LDA run on Bi in the Si(001) surface at a strain of +3% and Br chemical potential Δμ = −0.4 eV finished: surface energy = 0.627 J/m², clearing potential = -1.14 eV, mean surface stress = 0.323 N/m, distance to a phase boundary = 0.73 eV, segregation energy = -1.31 eV